DFT-PBEsol predicts that the (11-20) facet of NiCaO3 in R-3c (5.3 Å thin film) has a work function of 5.64 eV.